Formula, Space group, Case, Theory, Remark, Result
"hydroxylated α-Al2O3(0001), with 15.3 bridging OH per nm²", -, "surface O atom (bonded to 2 Al, and to Si of the adsorbate; accepting an H bond from O; 0.1 Å above the adsorbate-free surface's top heavy atom) beside the adsorbed product of the step O-H* + SiH2(NHtBu)2 → O-SiH2(NHtBu)* + tBuNH2, coverage 0.73 per nm²", r2SCAN on r2SCAN+rVV10 geometries, the product may have lower forms, "ground-state Bader charge of O -1.64 e; final-state partial charge on O from Bader analysis, including the charge of the core hole -0.94 e"
alpha-quartz silicon dioxide, "P3221, trigonal", "O self-interstitial (O_i), q = 0", r²SCAN, -, "avg. Bader charge (3 O sites, 3.0 Å from defect center) -1.61 e; Bader charge on a single O atom at 3.1 Å from the defect centre -1.62 e; Bader charge on a single O atom at 3.3 Å from the defect centre -1.61 e; Bader charge on a single O atom at 3.4 Å from the defect centre -1.61 e; Bader charge on a single Si atom at 3.4 Å from the defect centre 3.23 e; Bader charge on a single O atom at 3.5 Å from the defect centre -1.62 e"
monoclinic HfO2, P21/c, "Si on Hf's site next to interstitial O, charge -2, on the O site with 3 Hf at 2.04 to 2.14 Å", r²SCAN, -, Bader charge on a single O atom at 4.4 Å from the defect centre -1.50 e; Bader charge on a single Hf atom at 4.7 Å from the defect centre 2.65 e; Bader charge on a single Hf atom at 4.9 Å from the defect centre 2.64 e; Bader charge on a single O atom at 5.1 Å from the defect centre -1.53 e; Bader charge on a single O atom at 5.5 Å from the defect centre -1.31 e